Computed values

Compound & Symmetry & Case & Functional & Remark & γ_surf [J/m2] \\
\hline
Rh4AgIn5 & P4/m & (100) surface & r2SCAN+rVV10 & - & 1.37 \\
(0001) BaB2O4 surface & R-3 & - & r2SCAN+rVV10 & - & 0.59 \\
(110) tetragonal CrB surface & I41/amd & - & r2SCAN & - & 2.89 \\
(102) Tl2WO4 surface & P212121 & - & r2SCAN+rVV10 & perhaps lowered by a distortion & 0.35 \\
(22-1) Sr29La2O32 surface & C2/m & - & r2SCAN & - & 0.78 \\
(01-11) Ba2MgCl6 surface & P-3 & - & r2SCAN+rVV10 & - & 0.40 \\
(0001) Rh2HfSn surface & P63/mmc & - & r2SCAN & - & 1.83 \\
(102) NaLi3Cd2In4S10 surface & P21 & - & r2SCAN+rVV10 & may be polar & 0.54 \\
(0001) AlZrTe3Cl surface & P-3m1 & - & r2SCAN+D4 & - & 0.06 \\
(10-11) SiTe2 surface & P-3m1 & - & vdW-DF-cx & - & 0.40 \\
(110) half-Heusler LiBeN surface & - & - & r2SCAN & - & 0.97 \\
(100) LaSiO3 surface & P21/c & - & r2SCAN & - & 0.89 \\
(130) BaNd4Os5Si15 surface & I4 & - & r2SCAN & - & 1.39 \\